Pd₈Pb₂Bi in C2/m / hybrid DFT (HSE06) / calculated band gap 0.0 eV
Ca3YNP2 in Immm, -0.75% uniaxial strain along [001] / GW (G0W0@HSE06) / calculated band gap 1.7 eV